Simulation summary

Sc2SrBa2O6 (No. 139) / r2SCAN / formation enthalpy: -3.37 eV atom⁻¹
Ga4Ba5Se10 (No. 67) / r2SCAN / formation enthalpy: -1.58 eV atom⁻¹
Os5Sc2B4 (No. 55) / r2SCAN / formation enthalpy: -0.53 eV atom⁻¹
Pd5Mo3 (No. 25) / r2SCAN / formation enthalpy: 0.00 eV atom⁻¹
RhNiHf4 (No. 216) / r2SCAN / formation enthalpy: -0.50 eV atom⁻¹
K2MgS2 (Ibam) / r2SCAN / formation enthalpy: -1.52 eV atom⁻¹
AuAg7Pd4 (No. 1) / r²SCAN+rVV10 / formation enthalpy: -0.09 eV atom⁻¹
Al4Ag4Sr3 (No. 71) / r2SCAN / formation enthalpy: -0.25 eV atom⁻¹
Sn2Rb2Te3 (No. 14) / r²SCAN+rVV10 / formation enthalpy: -0.71 eV atom⁻¹
CuIn3As2Se2 (P-4m2) / r²SCAN+rVV10 / formation enthalpy: -0.44 eV atom⁻¹
Li3Mg2Hg (Amm2) / r²SCAN+rVV10 / formation enthalpy: -0.20 eV atom⁻¹
Bi3AsSe3 (No. 160) / r2SCAN / formation enthalpy: -0.29 eV atom⁻¹